## Bi3PRh4S4 [R3]
mBJ results
hole conductivity effective mass (directional harmonic mean): 0.421 m_0
median optical excitation energy: 2.495 eV

## CdGaSbTe [R3m]
r2SCAN results
mean atomic volume: 31.9 Å^3/atom

## ordered Cd0.5Hg0.5S [Pmc21], (010)-oriented surface, slab thickness = 21.5 Å
HSE06 results
average distance from each atom to its closest neighbor: 2.520 Å
z_max − z_min of the slab's atomic positions: 19.61 Å
shortest interatomic distance: 2.402 Å

## Cd3O7Zn4 [Cm], Ga incorporated on the Zn sublattice (site 1 of 4), 1/12 substitution
r2SCAN results
calculated energy separation between the highest filled and lowest empty states: 0.000 eV

## C5Ta3V2 [C2/m], (100)-oriented surface, slab thickness = 4.4 Å
HSE06 results
E_vac − EF: 4.32 eV

## YZrAs, (100) film, about 8 Å thick (on the ordered crystal's own axes)
r2SCAN results
E_vac − EF: 3.59 eV

## Cl15NiZr6 [Im-3m], S incorporated on the Cl sublattice (site 1 of 2), 1/30 substitution
WC results
N(E) within ~0.4 eV of EF: 0.290 states/eV per atom

## FeIn2Ti6 [P-62m], neutral vacancy on the Ti sublattice (13-fold site), 27-atom host supercell
PBEsol results
N(E) within ~0.4 eV of EF: 1.175 states/eV per atom

## Bi2O6Sr [P-31m], Nb incorporated on the Bi sublattice, 16.7% Nb substitution
PBEsol results
strong optical absorption onset E_onset at 10 μm⁻¹: 2.519 eV
power reflection coefficient at 589 nm: 19.39 %
589 nm refractive index: 2.568
extinction coefficient at 589 nm: 0.110
extinction coefficient at 193 nm: 0.572

## As2Ca3P [P-62m], La incorporated on the Ca sublattice (site 2 of 2), 1/18 substitution
SOGGA11 results
remark: doubtful: it includes the strain energy of another functional's geometry
substitution energy: -0.88 eV

## V2Ru3Ir3 [P-6m2], neutral V-on-Ru antisite, 24-atom cell, from the pure elements
r2SCAN results
formation energy: -0.73 eV

## AgAu4Pt [Cmmm], neutral vacancy on the Pt sublattice, relative to the pure elements, supercell of 36 atoms
HSE06 results
remark: doubtful: it includes the strain energy of another functional's geometry
formation energy: 0.67 eV

## Ge5SeSnTe5 [P1], Ga incorporated on the Sn sublattice, 1/4 substitution
PET-MAD-S 1.6 (machine-learned potential) results
substitution energy: 0.06 eV

## I4MoOTl [C2]
r2SCAN results
remark: not the ground state
maximum site-projected spin moment: 0.472 Bohr magnetons

## BiLaTe [Pnma], (100)-oriented surface, slab thickness = 4.0 Å
MS1 results
calculated VBM–CBM gap: 0.00 eV

## S5Se3VW3 [Pm]
r2SCAN+rVV10+SOC results
N(E) within ~0.4 eV of EF: 0.262 states/eV per atom

## Co4NiPd2Pt3 [P4/mmm]
PBEsol results
C13: 176.1 GPa
C33: 323.7 GPa
C44: 140.5 GPa
maximum site-projected spin moment: 1.921 Bohr magnetons
νH: 0.290
longitudinal wave speed cL in a polycrystal: 5.242 km/s

## CsCuNa2O2 [I4/mmm], neutral vacancy on the Na sublattice, 30-atom host supercell
r2SCAN+D4 results
total magnetization of the cell: 1 Bohr magnetons
maximum site-projected spin moment: 0.099 Bohr magnetons

## OSiY [R-3m]
r2SCAN results
lattice parameter a: 3.783 Å
lattice constant c: 25.00 Å
volumetric mass density: 4.276 g/cm3
average distance from each atom to its closest neighbor: 2.299 Å
shortest interatomic distance: 2.252 Å

## Co2FeSi [Fm-3m], W substituting for Fe, 1 in 8
r2SCAN results
N(E) within ~0.4 eV of EF: 0.299 states/eV per atom
total magnetization of the cell: 45.85 Bohr magnetons
maximum site-projected spin moment: 3.111 Bohr magnetons

## BaSi3Sr [Amm2]
LDA results
remark: doubtful: it includes the strain energy of another functional's geometry
energy of mixing ΔE_mix (reference states: Sr2Si3 and Ba2Si3, both in space group Cmcm): 11.13 meV/atom

## Ru5Sc6Sn [C2/m], La incorporated on the Sc sublattice (9-fold site), 1/12 substitution
MS1 results
remark: doubtful: it includes the strain energy of another functional's geometry
substitution energy: 1.54 eV

## Cd4Zn2S3Se3 [Cm]
HSE06 results
calculated maximum bandgap in the neighbourhood of the Fermi energy: 1.964 eV
calculated energy separation between the highest filled and lowest empty states: 1.964 eV

## Pt3Sn4 [R-3m]
PBEsol results
N(E) within ~0.4 eV of EF: 0.333 states/eV per atom

## Mg6Bi2N [Fm-3m], neutral Mg vacancy, 36-atom cell
HSE12s results
N(E) within ~0.4 eV of EF: 0.166 states/eV per atom

## AlC3Ta4 [P63/mmc], Ti incorporated on the Ta sublattice (6-fold site), 12.5% Ti substitution
HSE06 results
N(E) within ~0.4 eV of EF: 0.203 states/eV per atom

## Al5Cr2V2 [Immm]
r2SCAN results
remark: doubtful
N(E) within ~0.4 eV of EF: 0.494 states/eV per atom
spin polarisation near the Fermi level: -15.75 %
frequency of the highest optical mode at Γ in the computed cell: 343.3 cm^-1
maximum site-projected spin moment: 3.214 Bohr magnetons

## D019 Co3W [P63/mmc], Ag incorporated on the W sublattice, 1/6 substitution
r2SCAN+rVV10 results
N(E) within ~0.4 eV of EF: 0.761 states/eV per atom
spin polarisation near the Fermi level: -32.75 %
total magnetization of the cell: 15 Bohr magnetons
maximum site-projected spin moment: 1.324 Bohr magnetons

## AgCu3Pt8 [P-4m2]
HSE06 results
calculated VBM–CBM gap: 0.00 eV

## ordered SnS0.75Se0.75Te0.5 [Pm], neutral Sn-on-Te antisite defect (site 2 of 2), relative to the pure elements, supercell of 24 atoms
LDA results
remark: doubtful: it includes the strain energy of another functional's geometry
formation energy: -0.04 eV

## AuLa4Pt3 [Pm-3m], neutral vacancy on the Au sublattice, 32-atom host supercell
PBEsol results
mean radial displacement of the defect's first coordination shell (positive outward): -0.033 Å
displacement d_max of the most displaced host atom: 0.033 Å

## Ag8Cu [P-31m]
LDA results
remark: doubtful: it includes the strain energy of another functional's geometry
formation energy per atom: 0.07 eV per atom